DFT results

| Compound | Symmetry | System | Theory | Remark | Defect formation enthalpy ΔHf [eV] |
|---|---|---|---|---|---|
| InGa3P3As | Amm2 | neutral As vacancy (V_{As}), 32-atom supercell, referenced to the pure elements | MACE-MPA-0 (machine-learned potential) | - | 2.9 |
| CoPtNi2 | I-4m2 | neutral Ni-on-Pt antisite, 32-atom cell, from the pure elements | r²SCAN+rVV10 | doubtful: it includes the strain energy of another functional's geometry | 0.6 |
| Ge6SiC | P1 | neutral Ge vacancy (V_{Ge}) (site 6 of 6), 32-atom supercell, referenced to the pure elements | DFT-HSE06 | doubtful: it includes the strain energy of another functional's geometry | 1.6 |
| Nb4VC2N3 | Amm2 | neutral N vacancy (Vac_{N}) (site 3 of 3), 50-atom supercell, referenced to the pure elements | DFT-r2SCAN | - | 3.2 |
| Sb2STe2 | Cm | neutral S vacancy (V_{S}) (6-fold site), 30-atom supercell, referenced to the pure elements | HSE06+D3(BJ) | doubtful: it includes the strain energy of another functional's geometry | 1.9 |
| RhPd3Te6 | R3 | neutral H in an interstitial position (H_{i}), 30-atom supercell, referenced to the pure elements | PET-OMAD-S (machine-learned potential) | - | 0.3 |
| ScPdGa4 | P2_1/m | neutral Pd vacancy (V_{Pd}), 24-atom supercell, referenced to the pure elements | r²SCAN+SOC | doubtful: it includes the strain energy of another functional's geometry | 1.6 |
| Nb2MoN3 | P-6m2 | neutral Mo vacancy (V_{Mo}), 48-atom supercell, referenced to the pure elements | MACE-MPA-0 (machine-learned potential) | - | -1.2 |
| Hf2CSb | P6_3/mmc | neutral Hf vacancy (V_{Hf}), 32-atom supercell, referenced to the pure elements | DFT-r2SCAN | - | 3.6 |
| Fe7Ni | R-3m | neutral Fe vacancy (V_{Fe}) (site 4 of 4), Fe-rich environment, 32 atoms per supercell | DFT-r2SCAN | doubtful: it includes the strain energy of another functional's geometry | 1.9 |
| ordered Ta0.5Nb0.5N | P-3m1 | neutral N vacancy (V_{N}), 36-atom supercell, referenced to the pure elements | optB88-vdW | doubtful: it includes the strain energy of another functional's geometry | 4.1 |
| Ca4Ag3Ge | R-3m | neutral B in an interstitial position (B_{i}), 32-atom supercell, referenced to the pure elements | DFT-r2SCAN | - | 1.9 |
| La6In2NO | Fm-3m | neutral O vacancy (V_{O}), 40-atom supercell, referenced to the pure elements | MACE-MPA-0 (machine-learned potential) | - | 6.6 |
| Zr6FeBi2 | P31m | neutral Zr vacancy (V_{Zr}) (14-fold site), 27-atom supercell, referenced to the pure elements | DFT (LDA) | doubtful: it includes the strain energy of another functional's geometry | 3.1 |
| MgLaSn | P31m | neutral native Sn interstitial (Sn_{i}), 27-atom supercell, referenced to the pure elements | optB88-vdW | doubtful: it includes the strain energy of another functional's geometry | 1.4 |
| Ti5InBi2 | C2/c | neutral Bi vacancy (V_{Bi}), 32-atom supercell, referenced to the pure elements | DFT-PBEsol | - | 1.9 |